argon–tellurium neutral-atom pair in isolation, lowest state found, E(AB) − E(A) − E(B); scalar-relativistic Hartree-Fock (remark: not checked against measurements); interaction energy at a separation of 1.2 Å: 83.99 eV; interaction energy at a separation of 1.3 Å: 57.93 eV; interaction energy at a separation of 1.4 Å: 39.79 eV; interaction energy at a separation of 1.5 Å: 27.36 eV; interaction energy at a separation of 1.6 Å: 18.93 eV; interaction energy at a separation of 1.8 Å: 9.429 eV
selenium–zirconium neutral-atom pair in isolation, lowest state found, E(AB) − E(A) − E(B); scalar-relativistic PBE0 (remark: not checked against measurements); interaction energy at a separation of 0.7 Å: 650.8 eV; interaction energy at a separation of 0.8 Å: 399.6 eV; interaction energy at a separation of 0.9 Å: 256.9 eV; interaction energy at a separation of 1 Å: 168.5 eV; interaction energy at a separation of 1.1 Å: 111.0 eV; interaction energy at a separation of 1.2 Å: 73.18 eV
niobium–hafnium neutral-atom pair in isolation, lowest state found, E(AB) − E(A) − E(B); scalar-relativistic MP2 (remark: not checked against measurements; lacks spin-orbit coupling, which matters here); interaction energy at a separation of 1.2 Å: 76.57 eV; interaction energy at a separation of 1.3 Å: 45.48 eV; interaction energy at a separation of 2 Å: -4.035 eV; interaction energy at a separation of 2.2 Å: -2.865 eV
iodine–mercury neutral-atom pair in isolation, lowest state found, E(AB) − E(A) − E(B); scalar-relativistic ωB97M-V (remark: not checked against measurements); interaction energy at a separation of 1.5 Å: 42.40 eV; interaction energy at a separation of 1.6 Å: 27.98 eV; interaction energy at a separation of 1.8 Å: 11.83 eV; interaction energy at a separation of 2 Å: 4.474 eV; interaction energy at a separation of 2.2 Å: 1.199 eV; interaction energy at a separation of 2.4 Å: -0.147 eV
carbon–thallium neutral-atom pair in isolation, lowest state found, E(AB) − E(A) − E(B); scalar-relativistic CCSD(T) (remark: not checked against measurements; lacks spin-orbit coupling, which matters here); interaction energy at a separation of 0.8 Å: 154.0 eV; interaction energy at a separation of 0.9 Å: 94.51 eV; interaction energy at a separation of 1 Å: 59.08 eV; interaction energy at a separation of 1.1 Å: 37.13 eV; interaction energy at a separation of 1.2 Å: 23.12 eV; interaction energy at a separation of 1.3 Å: 14.05 eV
zinc–osmium neutral-atom pair in isolation, lowest state found, E(AB) − E(A) − E(B); scalar-relativistic ωB97M-V (remark: not checked against measurements; lacks spin-orbit coupling, which matters here); interaction energy at a separation of 1.6 Å: 11.62 eV; interaction energy at a separation of 1.8 Å: 4.716 eV; interaction energy at a separation of 2 Å: 1.510 eV; interaction energy at a separation of 2.2 Å: 0.271 eV; interaction energy at a separation of 2.4 Å: -0.151 eV
beryllium–aluminum neutral-atom pair in isolation, lowest state found, E(AB) − E(A) − E(B); scalar-relativistic r2SCAN (remark: not checked against measurements); interaction energy at a separation of 0.6 Å: 107.2 eV; interaction energy at a separation of 0.7 Å: 66.60 eV; interaction energy at a separation of 0.8 Å: 43.96 eV; interaction energy at a separation of 0.9 Å: 30.56 eV; interaction energy at a separation of 1 Å: 21.99 eV; interaction energy at a separation of 1.1 Å: 16.03 eV
pair of neutral Xe atoms in vacuum, lowest state found, E(AB) − E(A) − E(B); scalar-relativistic LDA (remark: the same calculation in r2SCAN missed its lab check on noble gases' repulsion below 80 eV); interaction energy at a separation of 0.35 Å: 10330.3 eV; interaction energy at a separation of 0.4 Å: 7205.7 eV; interaction energy at a separation of 0.45 Å: 5166.0 eV; interaction energy at a separation of 0.5 Å: 3796.2 eV; interaction energy at a separation of 0.6 Å: 2099.6 eV; interaction energy at a separation of 0.7 Å: 1270.4 eV
calcium–strontium neutral-atom pair in isolation, lowest state found, E(AB) − E(A) − E(B); scalar-relativistic PBE0 (remark: not checked against measurements); interaction energy at a separation of 0.25 Å: 8213.8 eV; interaction energy at a separation of 0.3 Å: 5392.5 eV; interaction energy at a separation of 0.35 Å: 3758.6 eV; interaction energy at a separation of 0.4 Å: 2634.5 eV; interaction energy at a separation of 0.45 Å: 1864.8 eV; interaction energy at a separation of 0.5 Å: 1362.9 eV
gallium–rubidium neutral-atom pair in isolation, lowest state found, E(AB) − E(A) − E(B); scalar-relativistic Hartree-Fock (remark: not checked against measurements); interaction energy at a separation of 0.25 Å: 11605.6 eV; interaction energy at a separation of 0.3 Å: 7490.0 eV; interaction energy at a separation of 0.35 Å: 5005.4 eV; interaction energy at a separation of 0.4 Å: 3508.5 eV; interaction energy at a separation of 0.45 Å: 2505.3 eV; interaction energy at a separation of 0.5 Å: 1830.3 eV
potassium–osmium neutral-atom pair in isolation, lowest state found, E(AB) − E(A) − E(B); scalar-relativistic Hartree-Fock (remark: not checked against measurements); interaction energy at a separation of 0.7 Å: 635.3 eV; interaction energy at a separation of 0.8 Å: 381.0 eV; interaction energy at a separation of 0.9 Å: 233.6 eV
zinc–cesium neutral-atom pair in isolation, lowest state found, E(AB) − E(A) − E(B); scalar-relativistic LDA (remark: not checked against measurements); interaction energy at a separation of 0.3 Å: 9784.7 eV; interaction energy at a separation of 0.35 Å: 6593.4 eV; interaction energy at a separation of 0.4 Å: 4627.5 eV; interaction energy at a separation of 0.45 Å: 3254.5 eV; interaction energy at a separation of 0.5 Å: 2335.7 eV; interaction energy at a separation of 0.6 Å: 1297.7 eV
carbon–indium neutral-atom pair in isolation, lowest state found, E(AB) − E(A) − E(B); scalar-relativistic ωB97M-V (remark: not checked against measurements); interaction energy at a separation of 0.45 Å: 844.5 eV; interaction energy at a separation of 0.5 Å: 631.4 eV; interaction energy at a separation of 0.6 Å: 355.1 eV; interaction energy at a separation of 0.7 Å: 204.5 eV; interaction energy at a separation of 0.8 Å: 122.4 eV; interaction energy at a separation of 0.9 Å: 75.97 eV
aluminum–strontium neutral-atom pair in isolation, lowest state found, E(AB) − E(A) − E(B); scalar-relativistic CCSD(T) (remark: not checked against measurements); interaction energy at a separation of 2 Å: 4.332 eV; interaction energy at a separation of 2.2 Å: 2.309 eV; interaction energy at a separation of 2.4 Å: 1.126 eV; interaction energy at a separation of 2.6 Å: 0.492 eV; interaction energy at a separation of 2.8 Å: 0.098 eV
argon–tin neutral-atom pair in isolation, lowest state found, E(AB) − E(A) − E(B); scalar-relativistic MP2 (remark: not checked against measurements); interaction energy at a separation of 2 Å: 3.636 eV; interaction energy at a separation of 2.2 Å: 1.706 eV; interaction energy at a separation of 2.4 Å: 0.764 eV; interaction energy at a separation of 2.6 Å: 0.305 eV; interaction energy at a separation of 2.8 Å: 0.087 eV; interaction energy at a separation of 3 Å: -0.010 eV
chromium–germanium neutral-atom pair in isolation, lowest state found, E(AB) − E(A) − E(B); scalar-relativistic LDA (remark: not checked against measurements); interaction energy at a separation of 0.6 Å: 674.7 eV; interaction energy at a separation of 0.7 Å: 400.1 eV; interaction energy at a separation of 0.8 Å: 248.2 eV; interaction energy at a separation of 0.9 Å: 154.8 eV; interaction energy at a separation of 1 Å: 96.59 eV; interaction energy at a separation of 1.1 Å: 60.52 eV
an isolated pair of neutral Li and Kr atoms, lowest electronic state found, relative to the separate atoms; scalar-relativistic MP2 (remark: not checked against measurements); interaction energy at a separation of 0.1 Å: 7567.5 eV; interaction energy at a separation of 0.125 Å: 5254.7 eV; interaction energy at a separation of 0.15 Å: 3806.6 eV; interaction energy at a separation of 0.2 Å: 2182.1 eV; interaction energy at a separation of 0.25 Å: 1377.5 eV; interaction energy at a separation of 0.3 Å: 940.2 eV
silicon–osmium neutral-atom pair in isolation, lowest state found, E(AB) − E(A) − E(B); scalar-relativistic Hartree-Fock (remark: not checked against measurements; lacks spin-orbit coupling, which matters here); interaction energy at a separation of 0.9 Å: 191.2 eV; interaction energy at a separation of 1 Å: 120.5 eV; interaction energy at a separation of 1.1 Å: 76.54 eV; interaction energy at a separation of 1.2 Å: 49.19 eV; interaction energy at a separation of 1.3 Å: 31.55 eV; interaction energy at a separation of 1.4 Å: 19.66 eV
titanium–manganese neutral-atom pair in isolation, lowest state found, E(AB) − E(A) − E(B); scalar-relativistic r2SCAN (remark: not checked against measurements); interaction energy at a separation of 0.5 Å: 1026.8 eV; interaction energy at a separation of 0.6 Å: 527.6 eV; interaction energy at a separation of 0.7 Å: 278.6 eV
germanium–cesium neutral-atom pair in isolation, lowest state found, E(AB) − E(A) − E(B); scalar-relativistic MP2 (remark: not checked against measurements); interaction energy at a separation of 0.7 Å: 847.5 eV; interaction energy at a separation of 0.8 Å: 514.3 eV; interaction energy at a separation of 0.9 Å: 318.0 eV; interaction energy at a separation of 1 Å: 204.2 eV; interaction energy at a separation of 1.1 Å: 136.0 eV; interaction energy at a separation of 1.2 Å: 92.83 eV
an isolated pair of neutral Fe and Os atoms, lowest electronic state found, relative to the separate atoms; scalar-relativistic LDA (remark: not checked against measurements); interaction energy at a separation of 0.3 Å: 10767.0 eV; interaction energy at a separation of 0.35 Å: 7121.6 eV; interaction energy at a separation of 0.4 Å: 4810.4 eV; interaction energy at a separation of 0.45 Å: 3353.2 eV; interaction energy at a separation of 0.5 Å: 2403.3 eV; interaction energy at a separation of 0.6 Å: 1292.4 eV
pair of neutral Ca atoms in vacuum, lowest state found, E(AB) − E(A) − E(B); scalar-relativistic LDA (remark: not checked against measurements); interaction energy at a separation of 0.5 Å: 875.1 eV; interaction energy at a separation of 0.6 Å: 529.3 eV; interaction energy at a separation of 0.7 Å: 331.1 eV; interaction energy at a separation of 0.8 Å: 204.1 eV; interaction energy at a separation of 0.9 Å: 128.9 eV; interaction energy at a separation of 1 Å: 87.66 eV
cadmium–indium neutral-atom pair in isolation, lowest state found, E(AB) − E(A) − E(B); scalar-relativistic r2SCAN (remark: not checked against measurements); interaction energy at a separation of 0.35 Å: 8953.2 eV; interaction energy at a separation of 0.4 Å: 6188.1 eV; interaction energy at a separation of 0.45 Å: 4480.8 eV; interaction energy at a separation of 0.5 Å: 3341.1 eV; interaction energy at a separation of 0.6 Å: 1905.1 eV; interaction energy at a separation of 0.7 Å: 1094.9 eV
an isolated pair of neutral Sc and Sr atoms, lowest electronic state found, relative to the separate atoms; scalar-relativistic Hartree-Fock (remark: not checked against measurements); interaction energy at a separation of 0.6 Å: 823.0 eV; interaction energy at a separation of 0.7 Å: 514.2 eV; interaction energy at a separation of 0.8 Å: 330.0 eV; interaction energy at a separation of 0.9 Å: 214.2 eV; interaction energy at a separation of 1 Å: 142.5 eV; interaction energy at a separation of 1.1 Å: 96.89 eV
magnesium–palladium neutral-atom pair in isolation, lowest state found, E(AB) − E(A) − E(B); scalar-relativistic ωB97M-V (remark: not checked against measurements); interaction energy at a separation of 0.5 Å: 1064.3 eV; interaction energy at a separation of 0.6 Å: 604.1 eV; interaction energy at a separation of 0.7 Å: 363.5 eV; interaction energy at a separation of 0.8 Å: 228.3 eV; interaction energy at a separation of 0.9 Å: 146.6 eV; interaction energy at a separation of 1 Å: 94.32 eV
potassium–lutetium neutral-atom pair in isolation, lowest state found, E(AB) − E(A) − E(B); scalar-relativistic r2SCAN (remark: not checked against measurements); interaction energy at a separation of 2.2 Å: 2.229 eV; interaction energy at a separation of 2.4 Å: 1.143 eV; interaction energy at a separation of 2.6 Å: 0.516 eV; interaction energy at a separation of 2.8 Å: 0.154 eV; interaction energy at a separation of 3 Å: -0.034 eV; interaction energy at a separation of 3.25 Å: -0.103 eV
zirconium–tantalum neutral-atom pair in isolation, lowest state found, E(AB) − E(A) − E(B); scalar-relativistic ωB97M-V (remark: not checked against measurements); interaction energy at a separation of 0.8 Å: 590.5 eV; interaction energy at a separation of 0.9 Å: 357.1 eV; interaction energy at a separation of 1 Å: 217.7 eV
an isolated pair of neutral Mg and Ta atoms, lowest electronic state found, relative to the separate atoms; scalar-relativistic Hartree-Fock (remark: not checked against measurements); interaction energy at a separation of 0.25 Å: 8335.9 eV; interaction energy at a separation of 0.3 Å: 5293.1 eV; interaction energy at a separation of 0.35 Å: 3518.8 eV; interaction energy at a separation of 0.4 Å: 2441.4 eV; interaction energy at a separation of 0.45 Å: 1745.9 eV; interaction energy at a separation of 0.5 Å: 1269.4 eV
hafnium–tungsten neutral-atom pair in isolation, lowest state found, E(AB) − E(A) − E(B); scalar-relativistic LDA (remark: not checked against measurements; lacks spin-orbit coupling, which matters here); interaction energy at a separation of 1.1 Å: 148.4 eV; interaction energy at a separation of 1.2 Å: 87.69 eV; interaction energy at a separation of 1.3 Å: 50.86 eV; interaction energy at a separation of 1.4 Å: 28.31 eV; interaction energy at a separation of 1.5 Å: 14.59 eV; interaction energy at a separation of 1.6 Å: 6.489 eV
sodium–aluminum neutral-atom pair in isolation, lowest state found, E(AB) − E(A) − E(B); scalar-relativistic LDA (remark: not checked against measurements); interaction energy at a separation of 2.4 Å: -0.380 eV; interaction energy at a separation of 2.6 Å: -0.736 eV
gallium–osmium neutral-atom pair in isolation, lowest state found, E(AB) − E(A) − E(B); scalar-relativistic CCSD(T) (remark: not checked against measurements; lacks spin-orbit coupling, which matters here); interaction energy at a separation of 1 Å: 175.1 eV; interaction energy at a separation of 1.1 Å: 109.8 eV; interaction energy at a separation of 1.2 Å: 69.53 eV; interaction energy at a separation of 1.5 Å: 17.27 eV; interaction energy at a separation of 1.6 Å: 10.16 eV; interaction energy at a separation of 1.8 Å: 2.187 eV
palladium–mercury neutral-atom pair in isolation, lowest state found, E(AB) − E(A) − E(B); scalar-relativistic LDA (remark: not checked against measurements); interaction energy at a separation of 1.5 Å: 33.00 eV; interaction energy at a separation of 1.6 Å: 20.66 eV; interaction energy at a separation of 1.8 Å: 7.164 eV; interaction energy at a separation of 2 Å: 1.521 eV; interaction energy at a separation of 2.2 Å: -0.617 eV; interaction energy at a separation of 2.4 Å: -1.243 eV